compound & system & method & remark & thermochemical threshold Eth(0 K) [eV] \\
\hline
dissociative attachment process e + ZnHI → H + ZnI⁻ in the gas phase & - & r2SCAN-D4//ωB97X-D3(BJ) & not checked against measurements & 0.98 \\
dissociative electron capture by gaseous SiClBrI to give SiBrI + Cl⁻ & - & B2GP-PLYP-D3(BJ)//ωB97X-D3(BJ) & not checked against measurements & -0.60 \\
the gas-phase dissociative ionization e⁻ + TiH3 → TiH2⁺ (rearranged) + H + 2 e⁻ & - & ωB97M-V//ωB97X-D3(BJ) & not checked against measurements & 9.43 \\
the gas-phase dissociative ionization e⁻ + SnMe3(SiCl3) → SnMe3 + SiCl3⁺ + 2 e⁻ & - & r2SCAN-D4//ωB97X-D3(BJ) & not checked against measurements & 10.74 \\
gas-phase dissociative electron attachment e⁻ + c-C4H2F4 → C4HF4⁻ (SMILES FC1(F)[C]=CC1(F)F) + H & parent molecule: 3,3,4,4-tetrafluorocyclobutene & ωB97M-V//ωB97X-D3(BJ) & not checked against measurements & 2.26 \\
reaction NbF₅(PH₃)(g) + e⁻ → NbF₄(PH₃)⁺(g) + F(g) + 2e⁻ & - & B2GP-PLYP-D3(BJ)//ωB97X-D3(BJ) & not checked against measurements & 12.60 \\
gas-phase dissociative ionization e⁻ + Si(vinyl)F3 → SiF3⁺ + C2H3 + 2 e⁻ & - & ωB97M-V//ωB97X-D3(BJ) & not checked against measurements & 13.70 \\
the gas-phase dissociative electron attachment e⁻ + TiF2(NH2) → TiF2 + NH2⁻ & - & r2SCAN-D4//ωB97X-D3(BJ) & not checked against measurements & 3.57 \\
dissociative ionization of gaseous C₃H₈ by electron impact to give C₂H₅ + CH₃⁺ + 2 e⁻ & parent molecule: propane & CCSD(T)//ωB97X-D3(BJ) & - & 13.55 \\
the gas-phase ion-pair formation e⁻ + MoCl3(OEt) → MoCl3⁻ + OEt⁺ (rearranged) + e⁻ & - & ωB97M-V//ωB97X-D3(BJ) & not checked against measurements & 6.95 \\
gas-phase ion-pair formation e⁻ + 4-NCC6H4NH2 → C6H6N⁺ (SMILES Nc1cc[c]cc1) + CN⁻ + e⁻ & parent molecule: 4-aminobenzonitrile & r2SCAN-D4//ωB97X-D3(BJ) & not checked against measurements & 9.47 \\
reaction TaF₅(CO)(g) + e⁻ → TaF₅⁺(g) + CO(g) + 2e⁻ & - & PBE0-D3(BJ)//ωB97X-D3(BJ) & not checked against measurements & 13.65 \\
gas-phase dissociative ionization e⁻ + PH2(SiMe3) → PH2⁺ + SiMe3 + 2 e⁻ & - & PBE0-D3(BJ)//ωB97X-D3(BJ) & not checked against measurements & 13.13 \\
reaction GeOCl(g) + e⁻ → GeCl⁺(g) + O⁻(g) + e⁻ & - & r2SCAN-D4//ωB97X-D3(BJ) & not checked against measurements & 10.28 \\
gas-phase dissociative electron attachment e⁻ + AlEtCl → AlCl⁻ + C2H5 & - & CCSD(T)//ωB97X-D3(BJ) & not checked against measurements & 1.06 \\
dissociative attachment process e + CrF₃ → F + CrF₂⁻ in the gas phase & - & CCSD(T)//ωB97X-D3(BJ) & not checked against measurements & 3.12 \\
gas-phase ion-pair formation e⁻ + AlMe2(NSi2H6) → AlMe(NSi2H6)⁺ (rearranged) + CH3⁻ + e⁻ & - & CCSD(T)//ωB97X-D3(BJ) & not checked against measurements & 9.65 \\
reaction Ru(CO)₂(PF₃)(g) + e⁻ → Ru(CO)₂⁺(g) + PF₃(g) + 2e⁻ & - & PBE0-D3(BJ)//ωB97X-D3(BJ) & not checked against measurements & 9.09 \\
dissociative attachment (e + Ir(OH) → OH⁻ + Ir, gas phase) & - & r2SCAN-D4//ωB97X-D3(BJ) & not checked against measurements & 1.88 \\
gas-phase ion-pair formation e⁻ + MoCpH → MoH⁺ + Cp⁻ + e⁻ & - & ωB97M-V//ωB97X-D3(BJ) & not checked against measurements; a ground state's spin is unsure & 8.83 \\
the gas-phase dissociative ionization e⁻ + CH2SiMe3 → CH3Si(CH)(CH3)2 + H⁺ + 2 e⁻ & parent molecule: trimethylsilylmethyl radical & r2SCAN-D4//ωB97X-D3(BJ) & not checked against measurements & 17.90 \\
reaction Sb(SH)₃(g) + e⁻ → Sb(SH)₂⁺(g) + SH(g) + 2e⁻ & - & B2GP-PLYP-D3(BJ)//ωB97X-D3(BJ) & not checked against measurements & 9.76 \\
the gas-phase dissociative ionization e⁻ + RhH(PF3)2 → RhH(PF3)⁺ + PF3 + 2 e⁻ & - & r2SCAN-D4//ωB97X-D3(BJ) & not checked against measurements & 9.64 \\
gas-phase ion-pair formation e⁻ + GeMe2(OMe)2 → GeMe2(OMe)⁺ + OCH3⁻ + e⁻ & - & r2SCAN-D4//ωB97X-D3(BJ) & not checked against measurements & 8.77 \\
reaction ZnCl₂(CO)(g) + e⁻ → ZnCl₂⁺(g) + CO(g) + 2e⁻ & - & r2SCAN-D4//ωB97X-D3(BJ) & not checked against measurements & 11.44 \\
gas-phase dissociative ionization e⁻ + dmae → (CH3)2NCH2CH2⁺ (rearranged) + O + 2 e⁻ & parent molecule: 2-dimethylaminoethoxyl radical & B2GP-PLYP-D3(BJ)//ωB97X-D3(BJ) & not checked against measurements & 8.45 \\
gas-phase dissociative ionization e⁻ + MoOCl(OMe) → MoCl(OMe) + O⁺ + 2 e⁻ & - & B2GP-PLYP-D3(BJ)//ωB97X-D3(BJ) & not checked against measurements & 20.59 \\
gas-phase dissociative electron attachment e⁻ + Rh(EtCp)(C2H4)2 → Rh(C2H4)2⁻ + EtCp & - & ωB97M-V//ωB97X-D3(BJ) & not checked against measurements & 2.45 \\
the gas-phase ion-pair formation e⁻ + MoCl2(OH) → MoCl2⁺ + OH⁻ + e⁻ & - & B2GP-PLYP-D3(BJ)//ωB97X-D3(BJ) & not checked against measurements & 11.14 \\
dissociative electron attachment to gas-phase Ta(SiCl₃)Cl₄ producing TaCl₄⁻ and SiCl₃ & - & PBE0-D3(BJ)//ωB97X-D3(BJ) & not checked against measurements; a ground state's spin is unsure & 0.15 \\
reaction AlCl₂(NCO)(g) + e⁻ → AlCl(NCO)⁺(g) + Cl⁻(g) + e⁻ & - & B2GP-PLYP-D3(BJ)//ωB97X-D3(BJ) & not checked against measurements & 9.14 \\
the gas-phase dissociative ionization e⁻ + RuFCl → RuF⁺ + Cl + 2 e⁻ & - & B2GP-PLYP-D3(BJ)//ωB97X-D3(BJ) & not checked against measurements & 12.44 \\